## H–Si(100)(2×1) with one Si–H bond per dimer atom, reacted CO (inserted into a surface Si-Si bond), coverage 0.85 per nm²
r2SCAN on r2SCAN+rVV10 geometries results
remark: other products may be lower
shift of the vacuum level by the adsorbate (relative to the adsorbate-free surface): 0.45 eV

## amorphous Ga-Zn oxide (Ga:Zn = 2:1), Ga atom (neighbours O at 1.82, 1.86 and 1.86 Å; H at 1.68 Å; nearest metal Zn at 2.91 Å; 1.68 Å from the defect) at an O vacancy holding one H (charge -1; as H on metal; the missing O was bonded to 3 Ga; nearest metals Ga at 1.9 Å, Ga at 1.9 Å, Ga at 2.3 Å, Zn at 3.2 Å and Ga at 3.3 Å)
HSE06 on r2SCAN geometries results
remark: such values missed their lab check; a learned potential made the glass; metals trap two of the electrons, and in HSE06 such forms are almost never as stable as charge +1; the sign means little, as η is near 1
quadrupole coupling C_Q of ⁷¹Ga: -17.5 MHz
field-gradient asymmetry η: 1

## SiCl$_4$ on the GaN(10$\bar{1}$0) surface, terminated by F on the outermost Ga and H on the outermost N, one per atom, coverage 1.01 per nm², intact
r2SCAN+rVV10 results
remark: at best metastable, as a reacted form is lower in r2SCAN+rVV10
deformation energy of the surface: 0.01 eV
deformation energy of the adsorbate: 0.01 eV
interaction energy of the deformed adsorbate and surface: -0.53 eV
nonlocal dispersion term of the adsorption energy: -0.33 eV
zero-point energy change on adsorption: 0.01 eV
highest harmonic wavenumber of the adsorbate: 621 cm-1

## a-In$_2$O$_3$, In atom (neighbours O at 2.06, 2.11, 2.14 and 2.17 Å; H at 1.88 Å; nearest metal In at 3.17 Å; 1.88 Å from the defect) at an O vacancy holding two H (charge +2; as one H on metal and a hydroxyl; the missing O was bonded to 4 In; nearest metals In at 2.1 Å, In at 2.5 Å, In at 2.8 Å, In at 2.9 Å and In at 3.5 Å)
HSE06 on r2SCAN geometries results
remark: such values missed their lab check, which had only other elements; a learned potential made the glass
quadrupole coupling C_Q of ¹¹⁵In: 282 MHz
field-gradient asymmetry η: 0.75

## bare Ru(0001), reaction Mo(MeCp)(CO)2(NO) → Mo(MeCp)(CO)(NO)* + CO* (Mo(MeCp)(CO)2(NO) = dicarbonyl(methylcyclopentadienyl)(nitrosyl)molybdenum), 1.01 nm² cell
r2SCAN+rVV10 results
remark: a structure isn't fully relaxed
Bader charge of the reacting Ru atom at the transition state: 0.02 e
Bader charge of the reacting Mo atom at the transition state: 1.41 e
Bader charge of the reacting C atom at the transition state: 0.69 e

## cubic GaSb (gallium antimonide) (space group F$\bar{4}$3m), 1/6[11$\bar{2}$](111) slip, in the glide set, with 10×10²⁰ free holes per cm³
LDA on r2SCAN geometries results
remark: not checked against measurements
unstable stacking fault energy (relaxed only along the normal): 921 mJ/m²
fault energy after the whole slip (relaxed only along the normal): 42.3 mJ/m²

## gas-phase reaction AlH2(iBu) → AlH2 + iBu
PBE0-D3(BJ) results
Al-C distance to the leaving ligand in the reactant: 1.962 Å
total Wiberg-Mayer bond order to the leaving ligand: 0.85
relaxed force constant of the bond that breaks: 218 N/m
Bader charge on the leaving ligand in the reactant: -0.74 e
electronic dissociation energy to unrelaxed fragments: 363 kJ/mol

## Cl-covered Pt(111) at a coverage of 3.7 Cl atoms/nm², starting from the clean surface, 0.80 nm² cell
r2SCAN+rVV10 results
remark: from a provisional projection; r2SCAN+rVV10's magnetism here may be an artefact
mean ICOHP of the intact back bonds to Pt before the modification (surface Pt bonded to 1 Cl of the added atoms): -1.08 eV
mean ICOHP of the intact back bonds to Pt after the modification (surface Pt bonded to 1 Cl of the added atoms): -1.00 eV

## ZnO:Nb (P63mc, [Nb] = 2.6×10²¹ cm⁻³, 6.25% of Zn sites), periodic array of neutral dopants, at the undoped r2SCAN lattice, no spin-orbit coupling
r²SCAN results
remark: not checked against measurements
band velocity relative to the undoped band's (corrected for the array's band folding, at the Fermi surface): 0.96
spectral weight kept by the unfolded band (at the Fermi surface): 91 %
share of the band on Nb (at the Fermi surface): 4.7 %
share of the band on the replaced atom before doping (at the Fermi surface): 2.6 %

## bond scission in CNH* to give NH* and C* on a δ-Ni$_2$Si(100) slab terminated by Ni atoms (bulk cell with b < a < c)
r2SCAN+rVV10//rev-vdW-DF2 results
remark: the same calculation in rev-vdW-DF2 missed its lab check
activation barrier from the adsorbed reactant: 1.86 eV

## interstitial O in non-crystalline Ga-Zn oxide of metal ratio Ga:Zn = 1:5, at a site where it rests at charge 0 as a peroxide ion, with O bonded to Zn at 1.94 Å, Zn at 2.00 Å, and O bonded to Zn at 1.96 Å, Zn at 1.97 Å, Fermi level at the conduction band minimum, against ½O2
HSE06 (relaxed in HSE06) results
remark: a learned potential made the glass; not checked against measurements, and a related check on crystals missed; one site in one model
formation energy (charge 0): 0.74 eV
formation energy (charge -1): -0.13 eV
formation energy (charge -2): -1.55 eV

## the gas-phase reaction Zr(iPr)Cl3 → ZrCl3 + iPr
a collision-limit estimate on PBE0-D3(BJ) results
remark: not checked against measurements
log10 of an upper bound on the high-pressure rate constant in s⁻¹ (200 °C): -8.8
log10 of an upper bound on the high-pressure rate constant in s⁻¹ (300 °C): -4.0
log10 of an upper bound on the high-pressure rate constant in s⁻¹ (400 °C): -0.6

## (101)-oriented anatase TiO$_2$ with a clean surface, reaction Hf(NMe2)4 → Hf(NMe2)3* + NMe2* (dissociative adsorption), 1.16 nm² cell
HSE06-D3(BJ)//r2SCAN+rVV10 results
remark: not checked against measurements
adsorption energy before reaction (negative if bound): -3.83 eV
reaction energy (from the separated reactants to the product): -3.10 eV
reaction energy (from the separated reactants to the product, at the best site found): -3.81 eV

## amorphous In-Ga-Zn-O (In:Ga:Zn = 5:1:3), In atom (bonded to 6 O; 2.69 Å from the defect) (the higher in coupling of 2 such) at interstitial H (charge +1; as a hydroxyl; nearest metals Zn at 2.2 Å, Ga at 2.5 Å, In at 2.7 Å, In at 2.7 Å and In at 2.7 Å)
LAK on r2SCAN geometries results
remark: such values missed their lab check, which had only other elements; a learned potential made the glass; the structure isn't a minimum in HSE06
quadrupole coupling C_Q of ¹¹⁵In: 225 MHz

## a-SiO$_2$ with 4.1 surface OH sites per nm², etch step (*O)Si(OH)3 + HF(g) → *OH + SiF(OH)3(g) (HF breaking the last Si-O back bond; once the site has reacted with 2 H2O), at the Si that starts bonded to O at 1.61, O at 1.61, O at 1.63 and O at 1.65 Å, whose 1.63 Å bond breaks, 1.45 nm² cell
rev-vdW-DF2//r2SCAN+rVV10 results
remark: not checked against measurements; one patch of a glass that a learned potential made; one site of one small amorphous model; the surface is metastable, as it has a lower form
adsorption energy before reaction (negative if bound): -0.68 eV
reaction energy (from the separated reactants to the separated products): 0.24 eV
reaction energy (from the separated reactants to the adsorbed products, before desorption): -0.74 eV
desorption energy of the gaseous product: 0.98 eV

## the gas-phase reaction CuCp(PH3) → CuCp + PH3
ωB97M(2)//PBE0-D3(BJ) results
remark: this method missed its lab check
bond dissociation enthalpy at 298 K: 199.3 kJ/mol

## Co(CO)(NO)* fragmentation step giving Co(CO)* + NO* on a CoAl(110) slab with an Al/Co mixed termination
rev-vdW-DF2 results
remark: the saddle has no imaginary mode on a rigid slab
Co-O distance in the transition state (breaking bond): 2.58 Å
net Bader charge on the adsorbate in the transition state: -1.48 e
zero-point correction to the forward barrier: -0.04 eV

## N dangling bond (backed by three Ga) near the interface of Si$_3$N$_4$ on the polar faces of GaN, 0.8 Å into the GaN from interface 2, the N face, (000-1), of GaN against Si3N4, total charge 0, reaction: N• + H2 → N-H + H
RPBE results
remark: one path at one site in one model; the released atom ends up bonded, not free; the reactants have a lower arrangement; not checked against measurements
energy of the initial state relative to the neutral dangling bond alone and H2 in the gas: 0.77 eV

## Rh(CH$_3$)(CO)$_2$* → Rh(CO)$_2$* + CH$_3$* on Rh(111)
harmonic transition-state theory on r2SCAN+rVV10//rev-vdW-DF2 results
remark: the same calculation in rev-vdW-DF2 missed its lab check on barriers; the slab's lower magnetic state isn't used
log10 of the forward rate constant in s⁻¹ (200 °C): 10.1
log10 of the forward rate constant in s⁻¹ (300 °C): 10.5
log10 of the forward rate constant in s⁻¹ (400 °C): 10.7
log10 of the backward rate constant in s⁻¹ (300 °C, per site at unit coverages): 8.8

## AlN (wurtzite), Gd content 33.3% of cation sites, (0001) film at -2% biaxial strain, one quasi-random Al32Gd16N48 cell
r2SCAN+rVV10 results
density: 5.625 g/cm³
effective polar phonon frequency (perpendicular to c): 530 cm-1
effective polar phonon frequency (along c): 476 cm-1

## CH$_3$CH(CH$_3$)NCHCNCH(CH$_3$)CH$_3$ on the Si-terminated (111) surface of CoSi$_2$
rev-vdW-DF2 results
shortest bond from adsorbate N to surface Si: 1.81 Å
shortest bond from adsorbate C to surface Co: 1.92 Å
shortest bond from adsorbate C to surface Si: 2.36 Å
longest C-C bond length within the adsorbate: 1.53 Å
longest C-N bond length within the adsorbate: 1.48 Å

## a free-standing (001) film of 6 cation layers cut from polar orthorhombic (Pca21) Hf0.5Zr0.5O2, polar axis c, Hf and Zr in alternate planes, 1×2 cell, with 3 × (OH⁻ added on the positive face and H⁺ added on the negative face) per 53 Å² cell
r2SCAN+rVV10 results
remark: not checked against measurements
effective coordination number in cation layer 1 (counted from the polarization's positive face): 5.8
effective coordination number in cation layer 2 (counted from the polarization's positive face): 6.7
effective coordination number in cation layer 3 (counted from the polarization's positive face): 6.7
effective coordination number in cation layer 4 (counted from the polarization's positive face): 6.7
effective coordination number in cation layer 5 (counted from the polarization's positive face): 6.6
effective coordination number in cation layer 6 (counted from the polarization's positive face): 5.8

## carbon-doped oxide (SiCOH) with two CH3 for every three Si (amorphous Si$_{27}$C$_{18}$O$_{45}$H$_{54}$ model), reaction Si-CH3 + HBr → Si-Br + CH4 of one molecule with one Si-CH3 bond, at one 1.84 Å bond picked as typical, with the attacked Si bonded to 3 O and 1 C, and the leaving C to 3 H and 1 Si at angles of 110°, 112° and 112° to the bond
r2SCAN on r2SCAN+rVV10 geometries results
remark: the same calculation in r2SCAN+rVV10 missed its lab check on reaction energies; the glass is a bond-switching model
reaction energy (from the free gas and the empty glass, with the by-product removed to the gas, negative if favourable): -0.97 eV

## wurtzite AlN with Ga on 16.7% of the cation sites and Lu on 16.7% of the cation sites, stress-free, one quasi-random Al32Ga8Lu8N48 cell, single domain
LDA results
remark: not checked against measurements
elastic constant C11: 321 GPa
elastic constant C12: 144 GPa
elastic constant C13: 124 GPa
elastic constant C33: 287 GPa
elastic constant C44: 93 GPa